First-principles data

Calculations on Ge2MnO6Sr (space group #15) with r2SCAN+U (remark: without scattering by spins) yield a κ_ph,a (300 K, r2SCAN+U BTE) of 4.63 W/m·K, a r2SCAN+U phonon thermal conductivity in the b direction at 300 K from the Boltzmann transport equation of 3.86 W/m·K, a κ_L along c at 300 K (r2SCAN+U, phonon BTE) of 5.05 W/m·K, a lattice thermal conductivity along the most conductive direction at 300 K (BTE, r2SCAN+U) of 5.20 W/m·K and an average lattice thermal conductivity of the isotopically pure crystal at 300 K (BTE, r2SCAN+U) of 4.57 W/m·K.
Calculations on Ba7Bi3O2 (space group #139) with rev-vdW-DF2 yield an atomic volume of 34.8 A^3/atom.
With r²SCAN, we obtain for Ca2O4Zr (space group #61) (temperature: 300) a κ_L along c at 300 K (r2SCAN-BTE) of 4.57 W/m·K.
Calculations on AlAs8In7 (space group #216) with r²SCAN yield a r2SCAN-calculated ε_inf of 11.97.
Calculations on the (01-12) facet of FLi2N2Ta (space group #164) with r2SCAN+rVV10 yield an E_surf of 1.03 J m⁻².
Calculations on Fe3Si2Zr (space group #12) with r²SCAN yield a magnetic moment per atom of 0.00 μB per atom.
Calculations on the (20-21) facet of Be4IrV (space group #186) with r²SCAN yield an E_surf of 2.73 J m⁻².
Calculations on the (010) facet of HfSc2Se4 (space group #65) with r²SCAN yield an E_surf of 0.45 J m⁻².
With Boltzmann equation in r2SCAN, we obtain for chalcopyrite AgAlS2 a coherence fraction κ_C/(κ_P + κ_C) at 300 K from r2SCAN BTE calculations of 14.65 %, a κ_ph anisotropy (most conductive over least conductive direction) at T = 300 K in r2SCAN of 1.13, a r2SCAN phonon thermal conductivity κ_ph in the direction of poorest heat conduction at 300 K of 1.07 W/m·K, a r2SCAN average phonon linewidth-to-frequency ratio at 300 K of 4.2 % and a r2SCAN BTE lattice thermal conductivity at 300 K, averaged over x, y and z of 1.17 W/m·K.
With r2SCANh, we obtain for Nb2O10Sr5 (space group #36) an atomic volume of 15.3 A^3/atom.
With r²SCAN, we obtain for the (211) facet of Mo2Si (space group #140) an E_surf of 2.45 J m⁻².
With Boltzmann equation in r2SCAN, we obtain for NaBa2ReO6 (space group I4/m) (temperature: 300) a r2SCAN BTE lattice thermal conductivity at 300 K, averaged over x, y and z of 1.28 W/m·K, a lowest principal lattice thermal conductivity at 300 K from the phonon Boltzmann equation with r2SCAN force constants of 1.20 W/m·K, a lattice thermal conductivity anisotropy ratio κ_max/κ_min at 300 K (BTE, r2SCAN) of 1.10, a r2SCAN average phonon linewidth-to-frequency ratio at 300 K of 6.3 % and a wave-like tunneling fraction of the lattice thermal conductivity at 300 K calculated with r2SCAN of 24.4 %.
With G0W0 with spin-orbit coupling, we obtain for OPb2Se (space group #11) a calculated electronic band gap of 2.04 eV.
Calculations on Cl7Nb3 (space group #64) with HSE06 yield a calculated minimum direct band gap of 1.41 eV.
With HSE06, we obtain for ClGdMoO4 (space group #12) a Λ_50 at 300 K (phonon BTE, HSE06) of 12.9 nm and a four-phonon scattering fraction for heat-carrying phonons at 300 K (BTE, HSE06) of 19.4 %.
Calculations on Au3Ge2K (space group #63) with r²SCAN yield an atomic volume of 22.6 A^3/atom.